{"formula": "wurtzite GaAs(10-10) slab", "sg": "P63mc", "case": "13.8 Å film", "xc": "PBEsol", "specific surface energy [J m⁻²]": 0.59, "experiment": "GaAs (F-43m): surface energy 0.87 J/m² ((110) face, fracture energy, fracture experiments)"}
{"formula": "RuNi", "sg": "R-3m", "case": "(11-20) surface, 9.1 Å film", "xc": "PBEsol", "specific surface energy [J m⁻²]": 2.96}
{"formula": "WMnCo2P2(100) slab", "sg": "Pmn21", "case": "7.1 Å film", "xc": "r2SCAN", "remark": "doubtful: it includes the strain energy of another functional's geometry", "specific surface energy [J m⁻²]": 2.44}
{"formula": "FeCu3(110) slab", "sg": "P4/mmm", "case": "3.6 Å film", "xc": "SevenNet-l3i5 (machine-learned potential)", "specific surface energy [J m⁻²]": 1.57}
{"formula": "FeB(001) slab", "sg": "Cmcm", "case": "5.9 Å film", "xc": "PBE", "remark": "doubtful: it includes the strain energy of another functional's geometry", "specific surface energy [J m⁻²]": 3.00}
{"formula": "In4GaSb5", "sg": "Imm2", "case": "(100) surface, 9.1 Å film", "xc": "PW91", "remark": "doubtful: it includes the strain energy of another functional's geometry", "specific surface energy [J m⁻²]": 0.39}
{"formula": "L12 MgAg3(111) slab", "sg": "Pm-3m", "case": "7.1 Å film", "xc": "PBEsol", "specific surface energy [J m⁻²]": 0.99}
{"formula": "Hf2Pd(100) slab", "sg": "I4/mmm", "case": "4.9 Å film", "xc": "CHGNet 0.3.0 (machine-learned potential)", "specific surface energy [J m⁻²]": 1.60}
{"formula": "SiGe2N4(010) slab", "sg": "P21/m", "case": "4.5 Å film", "xc": "LDA", "remark": "doubtful: it includes the strain energy of another functional's geometry", "specific surface energy [J m⁻²]": 2.66}
{"formula": "PbCdSeTe(11-20) slab", "sg": "R3m", "case": "4.4 Å film", "xc": "WC", "remark": "doubtful: it includes the strain energy of another functional's geometry", "specific surface energy [J m⁻²]": 0.20}
{"formula": "WN(10-10) slab", "sg": "P63mc", "case": "7.5 Å film", "xc": "PBEsol", "specific surface energy [J m⁻²]": 1.62}
{"formula": "PtNi3(001) slab", "sg": "C2/m", "case": "8.5 Å film", "xc": "LDA", "remark": "doubtful: it includes the strain energy of another functional's geometry", "specific surface energy [J m⁻²]": 2.67}
{"formula": "MgZr", "sg": "R-3m", "case": "(11-20) surface, 10.6 Å film", "xc": "LDA", "remark": "doubtful: it includes the strain energy of another functional's geometry", "specific surface energy [J m⁻²]": 1.51}
{"formula": "CaZrAl2Pb2(100) slab", "sg": "I4mm", "case": "6.4 Å film", "xc": "LDA", "specific surface energy [J m⁻²]": 1.06}
{"formula": "Ti5C2N3", "sg": "Immm", "case": "(010) surface, 8.5 Å film", "xc": "MACE-MPA-0 (machine-learned potential)", "specific surface energy [J m⁻²]": 1.73}
{"formula": "WMo2(100) slab", "sg": "Fmmm", "case": "6.3 Å film", "xc": "MACE-MPA-0 (machine-learned potential)", "specific surface energy [J m⁻²]": 3.46}